Formula; Symmetry; System; Theory; Remark; Result
EuGa2Al2; I4/mmm, tetragonal; -; PBEsol+SOC; -; "average DOS within approximately ±0.4 eV of the Fermi level 0.889 states/eV per atom; maximum site-projected spin moment 6.493 μ_B; max. abs. orbital moment on a single atom 0.276 μ_B"
Zr3MoAl2N2; P3m1, trigonal; point defect Bi(Zr) (site 1 of 3), 1 out of 12; GGA-PBEsol; -; average DOS within approximately ±0.4 eV of the Fermi level 0.417 states/eV per atom
TiNb12Al3; Pmmm, orthorhombic; point defect v(Nb)^{0} (site 2 of 5), 32-atom supercell; GGA-PBEsol; -; average DOS within approximately ±0.4 eV of the Fermi level 1.034 states/eV per atom
YFe4Ni8; C2/m; neutral Ni vacancy (14-fold site), 26-atom cell; r²SCAN; -; "average DOS within approximately ±0.4 eV of the Fermi level 0.751 states/eV per atom; spin polarization near the Fermi level -56.62 %; net spin magnetization integrated over the cell 32.33 μ_B; maximum site-projected spin moment 2.944 μ_B"
La3PbC; R-3m, rhombohedral; -; HSE; -; average DOS within approximately ±0.4 eV of the Fermi level 0.421 states/eV per atom
Sc5BiTe4; Immm, orthorhombic; point defect Bi(Sc)^{0} (site 2 of 3), 30-atom supercell; HSE; -; average DOS within approximately ±0.4 eV of the Fermi level 0.529 states/eV per atom
CaAgCu4; F-43m; neutral Ag-on-Ca antisite, 24-atom cell; r²SCAN; -; average DOS within approximately ±0.4 eV of the Fermi level 0.317 states/eV per atom
Zr4SnSe5Te5; P3m1, trigonal; point defect v(Se)^{0} (site 2 of 5), 45-atom supercell; r2SCAN+D3(BJ)-ATM; -; average DOS within approximately ±0.4 eV of the Fermi level 0.309 states/eV per atom
Pt2S2SeTe; Cm, monoclinic; point defect Cu(i)^{0}, 36-atom supercell; HSE; -; average DOS within approximately ±0.4 eV of the Fermi level 0.217 states/eV per atom
Ti6CO2; Pnnm, orthorhombic; -; GGA-PBEsol; -; average DOS within approximately ±0.4 eV of the Fermi level 0.750 states/eV per atom
CrRu2Pt3; Amm2, orthorhombic; -; WC; -; average DOS within approximately ±0.4 eV of the Fermi level 1.090 states/eV per atom
La2PdCu3Ge4; P-4m2; -; GGA-PBEsol; -; average DOS within approximately ±0.4 eV of the Fermi level 0.428 states/eV per atom
Sc2PdAg; P4/mmm; -; HSE; -; average DOS within approximately ±0.4 eV of the Fermi level 0.569 states/eV per atom
ScRuGa5; P4/mmm; Ta substituting for Sc, 1 in 4; HSE; -; average DOS within approximately ±0.4 eV of the Fermi level 0.296 states/eV per atom
4H-NbSe2; P-6m2; Zn substituting for Nb (site 1 of 3), 6.25% Zn; LDA; doubtful: the cells may differ in a second way, such as a distortion that only some of them made, so their differences needn't come from the stated change; average DOS within approximately ±0.4 eV of the Fermi level 0.688 states/eV per atom
Ti2NAs; P63/mmc, hexagonal; -; r2SCAN+SOC; -; average DOS within approximately ±0.4 eV of the Fermi level 0.355 states/eV per atom